Simulation summary

formula & space group & functional & E_f [eV atom⁻¹] \\
\hline
NiAuAg2In2 & P3m1 & WC & 0.0 \\
ordered PbS0.5Se0.5 & R-3m & PET-MAD-S 1.6 (machine-learned potential) & -0.7 \\